DFT results

Formula	Symmetry	Functional	E_form [eV per atom]
SnGe7	No. 215	r²SCAN+rVV10	0.03
Rb2GeSe3	C2/m	r²SCAN+rVV10	-1.03
MnZr23N12	No. 25	r²SCAN	-1.32
Mn2VAl	No. 225	r²SCAN	-0.36
W15CoB16	No. 5	r²SCAN	-0.34
LiRh2Bi	No. 225	r²SCAN	-0.29
NbAs2	No. 12	r²SCAN	-0.61
Fe2Co2Ge	No. 166	r²SCAN	-0.13
half-Heusler TiPdSn	-	r²SCAN	-0.63
CaNiGe	No. 129	r²SCAN	-0.56
B1 CeP	-	r²SCAN+rVV10	-1.74
Tl2MoO4	C2	r²SCAN	-1.68